The reaction InCl3(g) → InCl2* + Cl* (dissociative adsorption; the two halves go to neighbouring atoms of two dimers in one row) at whichever two nearby dimer atoms give the lowest path (bare Ge and bare Ge) on clean Ge(001)-(2×1) surface (2.56 nm² cell) was studied in r2SCAN+rVV10 (remark: the saddle may be that of another motion), where its In-Ge distance at the transition state (a bond that the reaction forms) equals 2.61 Å, its Cl-Ge distance at the transition state (a bond that the reaction forms) equals 2.22 Å, its In-Cl distance at the transition state (a bond that the reaction breaks) equals 4.24 Å and its lower bound on the transition state's imaginary frequency equals 17 cm-1.